DFT results

Pt2Si (space group I4/mmm), substrate-free layer, 0.7 nm thick, parallel to the (001) plane, atomic layers: 5, termination: Si on both faces by RPBE on rescaled r²SCAN geometries (remark: this method missed its lab check on elements' work functions) → work function 4.86 eV
H adsorbed on clean Rh(100), coverage 27.9 nm⁻², 1.15 nm^2 surface supercell by rev-vdW-DF2//r²SCAN+rVV10 (remark: r2SCAN+rVV10 missed its lab check on level shifts; r2SCAN+rVV10's magnetism here may be an artefact) → work function 5.03 eV, work-function difference, modified minus unmodified surface -0.35 eV
adlayer of acac on Al/Cu-terminated θ-CuAl2(101), 1.41 nm² cell, acac: acetylacetonate by rev-vdW-DF2 → work function of the adsorbate-covered surface at 0.7 per nm² 3.71 eV, Bader net charge per adsorbed species (mean) at 0.7/nm² -1.02 e, work function of the adsorbate-covered surface at 1.4 per nm² 3.18 eV, Bader net charge per adsorbed species (mean) at 1.4/nm² -1.05 e, work function of the adsorbate-covered surface at 2.1 per nm² 2.82 eV, Bader net charge per adsorbed species (mean) at 2.1/nm² -1.10 e
initially bare ZrN(100), after adsorbing 9.5 O per nm², 0.84 nm² cell by RPBE//r²SCAN+rVV10 (remark: a rebuilt layer, which a real surface needn't reach; the slab may be too thin) → work function 4.61 eV, work-function difference, modified minus unmodified surface 2.49 eV
C2H5/η2-CuAl(001) (Al/Cu-terminated, b < c < a setting), cell cross-section 1.23 nm^2 by rev-vdW-DF2 → work function of the adsorbate-covered surface at 6.5 per nm² 4.49 eV, Bader net charge per adsorbed species (mean) at 6.5/nm² -0.68 e, work function of the adsorbate-covered surface at 8.1 per nm² 4.50 eV, Bader net charge per adsorbed species (mean) at 8.1/nm² -0.66 e
cod adlayer on Ir(100), 1.19 nm² cell, cod: 1,5-cyclooctadiene by rev-vdW-DF2 (remark: a forced packing, past saturation) → work function of the adsorbate-covered surface at 4.2 per nm² 4.09 eV, Bader net charge per adsorbed species (mean) at 4.2/nm² -0.17 e
W2N (space group I4_1/amd), substrate-free layer, 0.75 nm thick, parallel to the (101) plane, 12-atomic-layer slab, W-terminated on both sides, each cut 0.94 Å above the next N/W layer by PBEsol on rescaled r²SCAN geometries (remark: this method missed its lab check on elements' work functions) → work function 4.39 eV
initially bare Ru(10-10), after adsorbing 6.5 Cl per nm², 0.92 nm² cell by RPBE//r²SCAN+rVV10 (remark: r2SCAN+rVV10 missed its lab check on level shifts; r2SCAN+rVV10's magnetism here may be an artefact) → work function 4.85 eV, work-function difference, modified minus unmodified surface 0.28 eV
initially bare Ag(100), after adsorbing 12.0 F per nm², 1.33 nm² cell by rev-vdW-DF2//r²SCAN+rVV10 (remark: a rebuilt layer, which a real surface needn't reach; r2SCAN+rVV10 missed its lab check on level shifts) → work function 6.04 eV, work-function difference, modified minus unmodified surface 1.51 eV
CoSi2(111) (Si/Co/Si trilayer termination) + 24.6 O/nm² (adsorbed on the bare surface), 1.10 nm^2 surface supercell by rev-vdW-DF2//r²SCAN+rVV10 (remark: a rebuilt layer, which a real surface needn't reach; the slab may be too thin) → work function 5.38 eV, work-function difference, modified minus unmodified surface 0.08 eV
ScAl (space group Pm-3m), unsupported nanowire of diameter 0.6 nm with its axis along [100], made, modeled as a periodic Al3Sc2 cell of 5 atoms by PBEsol on rescaled r²SCAN geometries (remark: this method missed its lab check on elements' work functions) → work function 3.66 eV
O adsorbed on clean Pd(111), coverage 5.1 nm⁻², 0.79 nm^2 surface supercell by RPBE//r²SCAN+rVV10 (remark: a rebuilt layer, which a real surface needn't reach; its electronic state is in doubt; r2SCAN+rVV10 missed its lab check on level shifts; r2SCAN+rVV10's magnetism here may be an artefact) → work function 5.50 eV, work-function difference, modified minus unmodified surface 0.48 eV
F adsorbed on clean Au(111), coverage 1.1 nm⁻², 0.87 nm^2 surface supercell by RPBE//r²SCAN+rVV10 (remark: r2SCAN+rVV10 missed its lab check on level shifts) → work function 5.26 eV, work-function difference, modified minus unmodified surface 0.27 eV
N(CH3)2 adsorbed on Al/Ru-terminated RuAl(110), cell cross-section 1.01 nm^2 by rev-vdW-DF2 (remark: the surface itself rearranges; a forced packing, past saturation) → work function of the adsorbate-covered surface at 6.9 per nm² 3.34 eV, Bader net charge per adsorbed species (mean) at 6.9/nm² -0.53 e
layer of adsorbed C5H7O2 on a Pt(111) slab, 1.29 nm² cell, acac: acetylacetonate by rev-vdW-DF2 (remark: at best metastable in rev-vdW-DF2) → work function of the adsorbate-covered surface at 6.2 per nm² 5.42 eV, Bader net charge per adsorbed species (mean) at 6.2/nm² -0.27 e
MoSi2 (space group I4/mmm), substrate-free layer, 1.19 nm thick, parallel to the (101) plane, 12 atomic layers thick, terminated on each side by Si 0.99 Å above the next Mo plane before relaxation, ordered top-side F adsorption at 7.4×10¹⁴ atoms/cm² by PBEsol on rescaled r²SCAN geometries (remark: this method missed its lab check on elements' work functions) → average work function of the top and bottom surfaces 4.91 eV